DFT results

monoclinic LaRbKSbSe₄ (P2/m, No. 10) was studied in PET-OMat-S (machine-learned potential), where its ΔHf equals -1.24 eV per atom. tetragonal CuSiP₂ (I-42d, No. 122) was studied in DFT (LDA) (remark: doubtful: it includes the strain energy of another functional's geometry), where its ΔHf equals -0.14 eV per atom. Within DFT-PBEsol, rhombohedral Sn₃Bi₂As₆ (R3m, No. 160) is found to have a ΔHf of -0.04 eV per atom. Within vdW-DF-cx, TaAu (Pmmn) is found to have a ΔHf of -0.12 eV per atom. trigonal YCaLiF₆ (P3, No. 143) was studied in WC, where its ΔHf equals -3.80 eV per atom. hexagonal Cd₅Pt (P-62m, No. 189) was studied in PET-OMat-S (machine-learned potential), where its ΔHf equals -0.12 eV per atom. Mo7Au (P4/mmm) was studied in PET-OMAD-S (machine-learned potential), where its ΔHf equals 0.15 eV per atom. Within RPA@r2SCAN, monoclinic VCuO₃ (Cm, No. 8) (remark: doubtful: it includes the strain energy of another functional's geometry) is found to have a ΔHf of -1.70 eV per atom.